At the r2SCAN level, the carbon–indium complex (CGe–InGe) in diamond-cubic Ge (at the measured lattice, charge -1, C3v symmetry, local vibrational mode: the highest of 2, 2-fold degenerate) shows a Δω_harm (¹²C→¹³C at defect C) of -20.0 1/cm.
At the LAK on r2SCAN geometries level, an O atom (bonded to 3 Ga; 3.43 Å from the defect) at an O vacancy holding one H (charge -1; as H on metal; the missing O was bonded to 1 In and 3 Ga; nearest metals Ga at 1.7 Å, Ga at 1.9 Å, Ga at 2.2 Å, In at 2.5 Å and Ga at 3.4 Å) in amorphous indium-gallium oxide (1:2 In:Ga) (remark: such values missed their lab check; a learned potential made the glass; it may ionize in a larger cell; metals trap two of the electrons, and in HSE06 such forms are almost never as stable as charge +1) shows a ¹⁷O quadrupole coupling C_Q (eQV_zz/h) of 3.85 MHz.
According to r2SCAN, a Ga atom (bonded to 4 O; 3.80 Å from the defect) at an O vacancy holding one H (charge +1; as H on metal; the missing O was bonded to 1 Ga and 2 Zn; nearest metals Zn at 1.7 Å, Zn at 1.8 Å, Ga at 2.9 Å, Zn at 3.0 Å and Zn at 3.5 Å) in amorphous gallium-zinc oxide (1:5 Ga:Zn) (remark: not checked against measurements; a learned potential made the glass; without the cell's charged background, about 0.2 eV higher per unit of positive charge; with the core hole its sign may differ) has an initial-state Ga 1s core-level binding energy shift relative to the Ga average in the defect-free film of 0.38 eV and a Ga 1s binding energy shift in the initial-state approximation, relative to the same atom without the defect of 0.28 eV.
At the PBEsol level, BaTiO₃ in the perovskite structure with 4 La and 4 Al substituting for Ba and Ti, respectively, per 8 f.u. (one quasi-random cell, stress-free, space group Cc, pseudocubic axes a ≤ b ≤ c) (remark: the same calculation in r2SCAN+rVV10 missed its lab check) shows a soft-mode frequency (E ∥ a) of 150 1/cm, a soft TO mode frequency for E ∥ b of 150 1/cm, a frequency of the soft mode polarized along c of 42 1/cm, a Δε_soft/ε_ion along a of 0.14, a soft-mode dielectric strength normalised to the sum over all polar phonons (E ∥ b) of 0.14 and a soft-mode dielectric strength normalised to the sum over all polar phonons (E ∥ c) of 0.43.
At the DD-PBE0 on HSE06 geometries level, the beryllium–oxygen complex (BeC–OC) in diamond (C) (charge -1, spin 1/2, about Cs symmetry, nucleus: C with 4 C at 1.53 to 1.55 Å, 2.32 Å from the atom with the most spin, mean of 2 alike) shows a carbon-13 contact hyperfine coupling of 42.8 MHz, an axial component b of the carbon-13 hyperfine tensor (A∥ = a + 2b) of 4.43 MHz and a Voronoi atomic spin population ρ of 0.038 electrons.
At the PBEsol level, the band of the O-H stretch of OH bonded to Hf (the highest in wavenumber of 3 such; one mode per cell) at the reacting site before the step Hf-O-H* + InMe3 → Hf-O-InMe2* + CH4 (earlier: HfCl4 binds at O-H and loses Cl as HCl, then H2O replaces the grafted group's Cl with OH, releasing HCl (three times)) on (101)-oriented alpha-cristobalite SiO₂ with 4.9 Q3 Si-OH surface sites per nm² (1.6 nm² cell) shows a mean length of the bonds involved in the stretch of 0.964 angstrom.
According to PBEsol, a 6-atom Pd cluster on bare cubic TaN(100), distorted (unreacted with the surface) (remark: the same calculation in r2SCAN+rVV10 missed its lab check; rests on an intact structure that is metastable against reacting with the surface; a soft, vacancy-free slab, unlike the real crystal) has an energy change on going from the flat-lying to the heaped or upright form of 0.40 eV.
According to ωB97X-D3(BJ), the protolysis reaction NbBr₅(g) + (CH₃)₃CNH₂(g) → Nb((CH₃)₃CNH)Br₄(g) + HBr(g) has an internuclear separation of the reacting Nb–Br bond in the first reactant of 2.45 angstrom, a MBO of the reacting Nb–Br bond in reactant 1 of 1.16, a first reactant's Hirshfeld charge on niobium of 0.61 e, a bond distance d(H–N) (reactant 2, reacting bond) of 1.02 angstrom and a second-reactant Mayer bond order for the H–N bond that undergoes reaction of 0.99.
At the r2SCAN+rVV10 level, a cluster of 6 Mo atoms on the bare (010) surface of α-MoO₃ (lowest flat-lying form) shows a net Hirshfeld spin moment of the cluster of 0.1 μB.
At the LAK with a full core hole on r2SCAN geometries level, an O atom (neighbours In at 2.13 Å (which has 4 O), In at 2.13 Å (5 O), Zn at 2.17 Å (4 O), In at 2.27 Å (5 O); 2.28 Å from the defect) at an O vacancy (charge +2; the missing O was bonded to 3 In and 1 Ga; nearest metals In at 2.4 Å, In at 2.6 Å, Ga at 2.7 Å, In at 3.0 Å and Zn at 3.6 Å) in reduced-density amorphous InGaZnO₄ (ρ = 4.75 g cm⁻³) (1 eV broadening, energy scale calibrated to ZnO's measured peak) (remark: such values missed their lab check; a learned potential made the glass; the structure isn't a minimum in HSE06; includes a lasting rearrangement of the glass) shows a X-ray absorption onset E_onset at the O K edge (0.25 Mb criterion) of 531.32 eV, a center of mass of the O K-edge XAS spectrum between 528 and 548 eV of 538.06 eV, an O K-edge XAS peak position (1st of 3 peaks) of 532.8 eV, an O K-edge XAS peak position (peak 2 of 3) of 536.4 eV and an O K-edge absorption peak energy (3rd of 3 peaks) of 540.0 eV.
According to r2SCAN+rVV10 on rescaled PBEsol geometries, the Cl adatom on the (111) surface of Al (space group Fm3̄m, cubic) (unreconstructed, with the B step (close-packed, with a triangular microfacet), on the vicinal (332) surface with terraces 13.1 Å wide, one Cl per 8.5 Å of step, with Cl at the step, bonded to 2 Al of the step's edge) (remark: not checked against measurements) has a ΔE vs. lowest-energy terrace site of -0.30 eV.
At the LAK on r2SCAN geometries level, GaP (F-43m) with Si on 3.12% of the P sites (7.7×10²⁰ cm⁻³) (periodic array of neutral dopants, at the undoped r2SCAN lattice, no spin-orbit coupling) (remark: not checked against measurements) shows a hole Fermi energy (E_v − E_F) with the acceptors replaced by host atoms and their holes compensated by jellium of 0.207 eV.
According to LAK on r2SCAN geometries, an O atom (bonded to 3 In and 2 Zn; 4.00 Å from the defect) at an O vacancy holding one H (charge -1; as H on metal; the missing O was bonded to 1 In and 2 Zn; nearest metals Zn at 1.8 Å, In at 1.9 Å, Zn at 1.9 Å, In at 3.1 Å and Ga at 3.5 Å) in a-InGaZnO (In:Ga:Zn = 3:1:2) (remark: such values missed their lab check; a learned potential made the glass; it may ionize in a larger cell; metals trap two of the electrons, and in HSE06 such forms are almost never as stable as charge +1; the sign means little, as η is near 1) has a ¹⁷O quadrupole coupling C_Q (eQV_zz/h) of 1.81 MHz.
According to r2SCAN ΔSCF, a Ti atom (bonded to 4 O at 1.75 to 2.37 Å and 3 N at 2.13 to 2.39 Å; bonded to the added N; 0.9 Å outside the electrode's outer plane) at interstitial N (in the electrode's outer plane) in a stack of m-HfO₂(010) with TiN(001) top and bottom electrodes and 7.5 additional O atoms per nm² (remark: atoms' shifts narrowly missed their lab check; one small model of the interface; includes a wider rearrangement of the stack) has a Ti 2p3/2 XPS peak position in binding energy (E_F = 0, calibrated to one measured peak) of 456.60 eV and a Ti 2p XPS peak shift on the binding-energy scale, measured from the mean position inside the defect-free electrode of 1.45 eV.
At the RPBE//r2SCAN+rVV10 level, the reaction MoF6 → MoF5* + F* (dissociative adsorption) on bare Ta(110) surface (1.23 nm² cell) (remark: not checked against measurements; the path was followed in a higher electronic state) shows a precursor-state adsorption energy before reaction (negative = bound) of -2.38 eV.
According to PBEsol ΔSCF on HSE06 geometries, an O atom (bonded to 1 Si at 1.64 Å and 2 Hf at 2.26 to 2.39 Å; 3.0 Å from the defect's centre; 1.4 Å into the amorphous HfO2 from the interface) at an O vacancy with added F (charge +1; 0.5 Å into the amorphous HfO2 from the interface) in a stack of HfO₂/Si(001) interface (remark: atoms' shifts narrowly missed their lab check; one small model of the interface) has an O 1s core-level shift relative to the same atom in the defect-free structure of 0.28 eV, an initial-state contribution to the O 1s core-level shift relative to the same atom without the defect of 0.31 eV and a final-state (screening) contribution to the O 1s binding energy shift relative to the same atom in the defect-free structure of -0.03 eV.